First-principles data

Calculations on the bimolecular gas-phase exchange SiH2I2 + AlCl3 → SiHClI2 + AlHCl2 with ωB97X-D3(BJ) yield an entropy of the singlet transition state relative to the separated reactants at 298 K and 1 bar of -177.7 J/(mol K) and a ZPE correction to the singlet barrier height measured from the isolated reactants of 2.6 kJ/mol.